Calculated properties

| Compound | Space group | System | Method | Remark | Result |
|---|---|---|---|---|---|
| AuAlAsCl | No. 156 | - | PBE+rVV10L | doubtful | Fermi velocity averaged over the Fermi surface 4.262 10⁵ m/s |
| zirconium nitride | No. 194 | -0.5% [0001] uniaxial strain | r2SCAN meta-GGA | doubtful | Fermi velocity averaged over the Fermi surface 4.691 10⁵ m/s |
| manganese cobalt aluminum silicide (MnCoAlSi) | No. 216 | +1.5% [111] uniaxial strain | GGA-PBE | - | Fermi velocity averaged over the Fermi surface 3.054 10⁵ m/s; ΔE vs. the undeformed cell 2.184 meV atom⁻¹; applied uniaxial stress (σ > 0 for tension) 4.077 GPa |
| EuGeN2 | P3m1 | - | GGA-PBEsol | - | Fermi velocity averaged over the Fermi surface 0.947 10⁵ m/s; largest atomic spin magnetic moment 6.380 μB |